DFT results

Calculations on Ni3Al4 [C2/m] with DFT (PBE) yield a lattice constant a of 11.44 Å, a lattice constant b of 3.883 Å, a lattice constant c of 4.787 Å, a density of 4.651 g/cm³, a mean distance to the nearest neighbour of 2.416 Å and a β of the conventional cell of 107.5 °.
With PBE+D3(BJ), we obtain for ordered MoSe1.5Te0.5 [P3m1] ((0001) biaxial strain, ε∥ = -1.5%) a lattice constant a of 3.281 Å and a lattice constant c of 13.05 Å.
Calculations on a (110)-oriented slab of indium arsenide (thickness ≈ 9 Å) with DFT (PBEsol) yield a lattice constant a of 4.298 Å, a lattice constant b of 6.078 Å, a mean distance to the nearest neighbour of 2.616 Å and a height between the outermost atoms of 7.022 Å.
With DFT (PBE), we obtain for Zn substituting for Cu (site 1 of 2) in Cu2InGaS4 [I-4] (1 in 8) a lattice constant a of 5.508 Å, a lattice constant c of 11.09 Å, a mean distance from the doped site to its 4 nearest neighbours of 2.390 Å and a change in volume per atom of 1.904 %.
With PBE+D3(BJ), we obtain for a Br substitutional on S (site 7 of 7) in ordered MoTaS3.5Se0.5 [P3m1] (on 1 of 21 sublattice sites) a lattice constant a of 3.242 Å, a lattice constant c of 24.36 Å, a mean distance from the doped site to its 3 nearest neighbours of 2.641 Å and a change in volume per atom of 0.737 %.
With DFT (PBEsol), we obtain for a Se substitutional on P in ordered In0.75Al0.25P [P-42m] (12.5% Se doping, -2.4% biaxial strain in the (001) plane) a lattice constant a of 5.655 Å, a lattice constant c of 6.018 Å, a mean distance from the doped site to its 4 nearest neighbours of 2.648 Å and a change in volume per atom of 2.069 %.
Calculations on Hf substituting for Mo in Ti2Mo2C3Si [P63/mmc] (8.33% Hf) with DFT (PBE) yield a lattice constant a of 3.082 Å, a lattice constant c of 22.88 Å, a mean distance from the doped site to its 6 nearest neighbours of 2.245 Å and a change in volume per atom of 0.732 %.
With DFT (PBEsol), we obtain for CaMgNi4 [F-43m] a lattice constant a of 6.909 Å.
Calculations on a Ge substitutional on In in SnInAg6 [Pmm2] (on 1 of 4 sublattice sites) with DFT (PBE) yield a lattice constant a of 3.042 Å, a lattice constant b of 9.571 Å, a lattice constant c of 5.396 Å, a mean distance from the doped site to its 12 nearest neighbours of 3.039 Å and a change in volume per atom of -0.898 %.
With DFT (r2SCAN), we obtain for wurtzite aluminum phosphide a lattice constant a of 3.866 Å, a lattice constant c of 6.353 Å, a density of 2.340 g/cm³, a mean distance to the nearest neighbour of 2.370 Å and a shortest distance between two atoms of 2.370 Å. Experimentally, AlP (cubic, F-43m) has a density of 2.4 g/cm³ (300 K).
With DFT (PBEsol), we obtain for a 2D sheet of MoSTe a lattice constant a of 3.317 Å, a lattice constant b of 17.08 Å, a mean distance to the nearest neighbour of 2.486 Å, a height between the outermost atoms of 3.822 Å and a mean distance from S to its 3 nearest neighbours of 2.401 Å.
Calculations on ordered Ga0.75Al0.25As [I222] ((100) biaxial strain, ε∥ = +0.5%) with DFT (PBEsol) yield a lattice constant a of 5.665 Å, a lattice constant b of 5.717 Å and a lattice constant c of 11.44 Å.
Calculations on gray arsenic [R-3m] with DFT (PBE) yield a lattice constant a of 3.811 Å, a lattice constant c of 10.78 Å, a density of 5.505 g/cm³, a mean distance to the nearest neighbour of 2.552 Å and a shortest distance between two atoms of 2.552 Å. In experiments on it, a = 3.76, c = 10.55 Å (α (A7), hexagonal axes) and the density is 5720 kg/m³ (gray, rhombohedral, 293 K).
Calculations on ordered AgCl0.5Br0.5 [Imma] with DFT (PBE) yield a lattice constant a of 8.102 Å, a lattice constant b of 11.46 Å and a lattice constant c of 8.087 Å.
With DFT (PBEsol), we obtain for PdWGe [P-62m] a lattice constant a of 6.261 Å, a lattice constant c of 3.952 Å, a density of 13.47 g/cm³, a mean distance to the nearest neighbour of 2.473 Å and a mean distance from Ge to its 3 nearest neighbours of 2.428 Å.
With DFT (PBE), we obtain for C11b molybdenum disilicide a lattice constant a of 3.215 Å, a lattice constant c of 7.870 Å, a density of 6.209 g/cm³, a mean distance to the nearest neighbour of 2.603 Å and a shortest distance between two atoms of 2.596 Å. When it is measured, a = 3.2, c = 7.88 Å (tetragonal) and the density is 6.31 g/cm³ (C11_b).